[DD-RSH-CAM] beta-Ga2O3, Ba(Ga) defect, on the 4i site with 4 O neighbours at a mean 1.85 Å: nearest-neighbor Ba-O distance (charge state +2) = 2.44 Å, Ba displacement from the ideal lattice site, charge state +2 = 1.02 Å, nearest-neighbor Ba-O distance (charge state -1) = 2.30 Å, Ba displacement from the ideal lattice site, charge state -1 = 0.08 Å